1. Cs2NaPCl6 (Fm-3m): r2SCAN+rVV10 mean electron effective mass 0.58 electron masses
2. Ba2Pt7Al12 (P-6, #174): DFT (r2SCAN) plasma frequency 3.40 eV, rms Fermi velocity 4.61 ×10⁵ m/s, resistivity times mean free path 22.1 ×10⁻¹⁶ Ω m², lowest plasma frequency 1.97 eV, highest plasma frequency 5.18 eV, resistivity times mean free path along best axis 10.9 ×10⁻¹⁶ Ω m²
3. Sc3Al (Pm-3m, #221): DFT (r2SCAN) field gradient Vzz (Sc) -0.79 ×10²¹ V/m², field gradient's asymmetry (Sc) 0.00, quadrupole coupling size (Sc) 4.18 MHz, highest NQR line (Sc) 0.896 MHz, field gradient Vzz (Al) 0.00 ×10²¹ V/m²
4. Fe4Pt5Au (P4/mmm, #123): DFT (r2SCAN) mean Bader basin volume (Fe) 10.0 Å³, mean Bader basin volume (Pt) 17.6 Å³, mean Bader basin volume (Au) 16.5 Å³
5. Ta4C2PS (P-6m2, #187): DFT (r2SCAN) reflectance (450 nm) 45 %, reflectance (550 nm) 51 %, reflectance (633 nm) 59 %, reflectance (650 nm) 61 %
6. Pt6AlGe (I-42m, #121): DFT (r2SCAN) states at the Fermi level 0.52 per eV per atom
7. LaNiC (P42/mmc, #131): DFT (r2SCAN) resistivity times mean free path along worst axis 90.5 ×10⁻¹⁶ Ω m²
8. CsPdP4O12 (P21): DFT (r2SCAN) mean Bader charge (Cs) 0.94 e, mean Bader charge (Pd) 1.49 e, mean Bader charge (P) 3.86 e, mean Bader charge (O) -1.49 e
9. Ti5VC3 (Cmmm, #65): DFT (r2SCAN) states at the Fermi level 0.56 per eV per atom
10. InVSbO6 (C2/c, #15): r2SCAN+U shifted to the HSE06 gap onset of direct absorption at 1 per μm 2.77 eV, computed onset above band gap 0.10 eV, onset of direct absorption at 10 per μm 2.93 eV, direct absorption at 589 nm 0.00 per μm, efficiency of an ideal solar cell 0.5 μm thick by direct absorption 6.2 %
11. Sr2IrPd3Ge4 (P-4m2): DFT (r2SCAN) interband ε2 (3 eV) 5.3, interband ε2 (5 eV) 6.5
12. K2NaHoCl6 (P21/c, #14): hybrid DFT (HSE06) (remark: 4f levels left out) computed band gap 7.03 eV
13. MgV4S8 (F-43m, #216): DFT (r2SCAN) mean Bader basin volume (Mg) 6.0 Å³, mean Bader basin volume (V) 9.2 Å³, mean Bader basin volume (S) 24.7 Å³
14. Mg3Ru (Pmmn, #59): DFT (r2SCAN) mean Bader basin volume (Mg) 6.6 Å³, mean Bader basin volume (Ru) 48.9 Å³
15. Y5HfZn6 (Immm, #71): DFT (r2SCAN) magnetisation 0.031 T, spin polarisation at Fermi level 10 %
16. Cu3SnO4 (I-42m, #121), 119Sn Mössbauer resonance: DFT (r2SCAN) isomer shift against CaSnO3 or SnO2 (Sn) 0.77 mm/s, quadrupole splitting (Sn) -0.50 mm/s, field gradient Vzz (Sn) 5.98 ×10²¹ V/m², field gradient's asymmetry (Sn) 0.00